| compound | space group | case | method | remark | isotropic ⁶⁹Ga hyperfine coupling a [MHz] | axial ⁶⁹Ga hyperfine coupling b (A∥ = a + 2b) [MHz] |
|---|---|---|---|---|---|---|
| wurtzite gallium nitride | P63mc | nearest-neighbor Mn_{Ga}–As_{N} pair, charge +2, spin 1, about C3v symmetry, nucleus: Ga with 4 N at 1.91 to 2.01 Å, 2.91 Å from the atom with the most spin, mean of 3 alike | HSE06 | the isotropic part lacks core polarization | 30.4 | 2.26 |